Simulation summary

In₅BP₆ in C2/m, no. 12
functional: DFT (PBEsol)
cell volume per atom: 19.2 Å³/atom